First-principles data

Within r2SCAN+rVV10, the etch step (*O)3Sn(OH) + HF(g) + H2O(g) → (*O)3SnF + H2O(g) + H2O(g) (HF replacing OH, with H2O as the proton's relay; Sn in place of the reacting Si atom) on low-cristobalite SiO2(101) carrying 4.9 single silanol (≡Si–OH) sites per nm² (1.63 nm² cell) (remark: a lower adsorbed state, with the proton already passed, may exist) is found to have a zero-point correction ΔE_ZPE to the adsorption energy of the co-adsorbed reactant pair of 0.19 eV.